First-principles data

Task: estimate the r2SCAN+D3(BJ) result for GaInSSe [No. 160].
Answer: lattice constant a 3.805 Å, lattice constant c 24.30 Å, density 4.832 g/cm³, mean distance to the nearest neighbour 2.490 Å and mean spacing of the layers 8.101 Å